First-principles data

crystal; space group; case; functional; remark; result
Au9CuNi2; Cmmm; same cell size and shape as Au9CuAg2; DFT-PBEsol; -; density of states within about 0.4 eV of the Fermi level 0.695 states/eV per atom
Si4CSn2Ge; P1; Cm order with 33% unlike pairs; optPBE-vdW; -; density of states within about 0.4 eV of the Fermi level 0.231 states/eV per atom
Ni4Mo3WS16; C2; -; LAK; -; density of states within about 0.4 eV of the Fermi level 0.557 states/eV per atom
Sr2Ca2Ga3GeN4; Pm; -; MS-B86bl; -; density of states within about 0.4 eV of the Fermi level 0.170 states/eV per atom
Pt2Ni9Ge; P4/mmm; -; BEEF-vdW; -; "density of states within about 0.4 eV of the Fermi level 1.339 states/eV per atom; spin polarisation near the Fermi level -37.56 %; largest spin moment on one atom 0.672 μB"
SnSi5CGe5; P3m1; -; rSCAN; -; density of states within about 0.4 eV of the Fermi level 0.101 states/eV per atom
FeAu4PdSb; P4/mmm; -; DFT-HSE06; not the ground state; "density of states within about 0.4 eV of the Fermi level 0.323 states/eV per atom; largest spin moment on one atom 3.574 μB"
Zr8Cu2AsP; P4/m; -; OFR2; -; density of states within about 0.4 eV of the Fermi level 0.897 states/eV per atom